Crystal, Case, Method, Remark, Result
amorphous indium gallium oxide with an atomic In:Ga ratio of 2:1, "O atom (neighbours In at 2.08 Å (which has 5 O), In at 2.13 Å (6 O), In at 2.27 Å (6 O), In at 2.47 Å (7 O)), no defects, quench #8, broadening = 1 eV, energy calibrated to expt. ZnO peak", LAK with a full core hole on r²SCAN geometries, such values missed their lab check; a learned potential made the glass, "oxygen K-edge XAS onset (0.25 Mb cross-section threshold) 531.43 eV; O K-edge absorption centroid position in the 528–548 eV window 538.22 eV; O K-edge XAS peak position (1st of 4 peaks) 533.3 eV; O K-edge XAS peak position (peak 2 of 4) 536.9 eV; energy position of peak 3 of 4 in the O K-edge absorption spectrum 543.6 eV; X-ray absorption peak energy E_p (O K edge, 4th of 4 peaks) 547.2 eV"
amorphous indium gallium oxide with an atomic In:Ga ratio of 1:2, "O atom (neighbours Ga at 1.80 Å (which has 5 O), Ga at 1.89 Å (6 O), In at 2.14 Å (6 O)), no defects, quench #2, broadening = 1 eV, energy calibrated to expt. ZnO peak", r²SCAN with a full core hole, such values missed their lab check; a learned potential made the glass, oxygen K-edge XAS onset (0.25 Mb cross-section threshold) 532.45 eV; O K-edge absorption centroid position in the 528–548 eV window 539.11 eV; O K-edge XAS peak position (1st of 3 peaks) 534.8 eV; O K-edge XAS peak position (peak 2 of 3) 536.7 eV; energy position of peak 3 of 3 in the O K-edge absorption spectrum 539.3 eV